We ran r²SCAN+rVV10 on a surface Si atom (bonded to 3 N and H; 0.3 Å above the adsorbate-free surface's top heavy atom) beside intact adsorbed ZnEt2 on clean β-Si3N4(10-10) surface (coverage = 0.76/nm2) (remark: at best metastable, as a reacted form is lower) and found that its length of the shortest silicon–nitrogen bond is 1.67 Å, its longest Si–N bond length is 1.69 Å and its Si–H bond length is 1.68 Å.